an isolated pair of neutral Al and W atoms, lowest electronic state found
functional: scalar-relativistic r2SCAN
E(HOMO) at a distance of 0.25 Å: -4.73 eV
E(HOMO) at a distance of 0.3 Å: -4.98 eV
E(HOMO) at a distance of 0.35 Å: -5.27 eV
E(HOMO) at a distance of 0.4 Å: -5.62 eV
E(HOMO) at a distance of 0.45 Å: -4.79 eV
E(HOMO) at a distance of 0.5 Å: -4.90 eV

Cl_O in amorphous In-Zn oxide (In:Zn = 1:1), mean over sites, Fermi level at the conduction band minimum, against ½Cl2 and ½O2
functional: r2SCAN
remark: a learned potential made the glass; not checked against measurements; the sites that gave a value needn't be typical; some sites trap no further electrons; some of its traps are shallow in r2SCAN, and may ionise in a larger cell
charged-state formation energy (q = -1): 3.42 eV

N2H4/Ru(0001) with 1.9 EtCp nm⁻² preadsorbed, 1.59 nm² cell
functional: rev-vdW-DF2
remark: this method missed its lab check on clean surfaces; the clean surface's cell may differ in width
adsorption energy relative to that on the clean surface (positive = destabilized): 0.63 eV

amorphous HfO2 between TiN(001) electrodes with 5.2 more O per nm², Ti atom (bonded to 5 N at 1.93 to 2.12 Å; 2.4 Å from the defect's centre; 0.3 Å into the electrode from the electrode's outer plane) at an O vacancy (2.1 Å into the amorphous HfO2 from the electrode's outer plane) in a stack
functional: r2SCAN ΔSCF
remark: atoms' shifts narrowly missed their lab check; one small model of the interface; the stack has a lower, rebuilt form
EB(Ti 2p, with defect) − EB(Ti 2p, same atom without defect): -0.56 eV

wurtzite GaN co-doped with Zn (4.17% of cation sites) and Ti (4.17% of cation sites), stress-free, one quasi-random Ga44Zn2Ti2N48 cell
functional: r2SCAN+rVV10
remark: not checked against measurements
longitudinal bulk acoustic wave velocity along the c axis, open circuit: 8.04 km/s

surface-bound Co(CH3C(O)CHC(CH2)O) on cobalt (0001)
functional: rev-vdW-DF2
nearest-neighbor distance from adsorbate Co to surface Co: 2.21 angstrom
shortest adsorbate-to-substrate C–Co bond distance: 2.05 angstrom
shortest adsorbate-to-substrate O–Co bond distance: 1.99 angstrom
longest C-C bond length in the adsorbate: 1.50 angstrom
d(Co–O) in the adsorbate: 1.87 angstrom
longest C–O bond in the adsorbed species: 1.36 angstrom

near-interface Sn_In after H addition in a stack of amorphous Al2O3 on (001)-oriented bixbyite In2O3, 0.9 Å into the bixbyite In2O3 from interface 1
functional: r2SCAN
remark: one site in one model; not checked against measurements
binding energy (positive if bound) relative to interstitial H 7.3 Å into the bixbyite In2O3 (Fermi level at the VBM of bixbyite In2O3): 0.04 eV
binding energy (positive if bound) relative to interstitial H 7.3 Å into the bixbyite In2O3 (Fermi level at mid-gap of bixbyite In2O3): 0.04 eV
binding energy (positive if bound) relative to interstitial H 7.3 Å into the bixbyite In2O3 (Fermi level at the CBM of bixbyite In2O3): 0.04 eV

the gas-phase dissociative electron attachment e⁻ + BMe2Cl → BMe2 + Cl⁻
functional: CCSD(T)//ωB97X-D3(BJ)
remark: not checked against measurements
thermodynamic threshold energy at 0 K: 1.81 eV

a free-standing (111) film of 3 cation layers cut from polar orthorhombic (Pca21) Hf0.5Zr0.5O2, polar axis c, Hf and Zr in alternate planes, with 4 H2O taken up on each face per 45 Å² cell
functional: one-shot HSE06 on r2SCAN+rVV10 orbitals and geometries
remark: this method missed its lab check; some molecules are loosely bound and turn easily; sensitive to the arrangement of H; the k-mesh can miss a band edge
ionization energy (IE) from the bulk VBM at the face with positive polarization charge: 6.27 eV
ionisation potential from the bulk valence band maximum at the negatively polarised face: 8.65 eV

wurtzite BeO, molybdenum at the beryllium position
functional: HSE06
nearest-neighbour distance dNN of Mo (neighbour: O), charge -2: 2.10 angstrom
off-center distance of the Mo dopant, charge state -2: 0.46 angstrom
nearest-neighbour distance dNN of Mo (neighbour: O), charge -3: 2.09 angstrom
off-center distance of the Mo dopant, charge state -3: 0.42 angstrom
nearest-neighbour distance dNN of Mo (neighbour: O), charge -4: 2.01 angstrom
off-center distance of the Mo dopant, charge state -4: 0.22 angstrom

vacant O site in amorphous Ga–Zn oxide (Ga:Zn = 1:2), 156-atom sample no. 6, Fermi level at the conduction band minimum, against ½O2
functional: DD-PBE0
remark: a learned potential made the glass; not checked against measurements
formation energy of the most stable site plus percolation barrier for migration, charge +2: 5.84 eV

cubic BN, iron in an interstitial position, charge +2, no free-carrier scattering, 1e20 defects/cm³
functional: r2SCAN + T-matrix and Boltzmann transport
remark: this method missed its lab check on dopants that give free carriers; the defect's scattering is probably a little low; rough, as a distortion around the defect is nearly unstable
lattice thermal conductivity κL at room temperature for a boundary mean free path of 20 nm: 47.4 W m⁻¹ K⁻¹
lattice thermal conductivity κL at room temperature for a boundary mean free path of 100 nm: 92.3 W m⁻¹ K⁻¹
lattice thermal conductivity κL at room temperature for a boundary mean free path of 1000 nm: 128 W m⁻¹ K⁻¹